Simulation summary

Q: What does DD-RSH-CAM give for a titanium interstitial (Tiᵢ) in Si₂CN₄ (silicon carbodiimide nitride) in Aea2, #41?
A: The distance from the Ti atom to its nearest neighbour, N (charge +3) is 2.11 Å, the distance from the Ti atom to its nearest neighbour, N (charge +2) is 2.22 Å, the distance from the Ti atom to its nearest neighbour, N (charge +1) is 2.00 Å, the distance from the Ti atom to its nearest neighbour, N (charge 0) is 2.01 Å, the distance from the Ti atom to its nearest neighbour, N (charge -1) is 2.06 Å and the distance from the Ti atom to its nearest neighbour, C (charge -2) is 2.01 Å.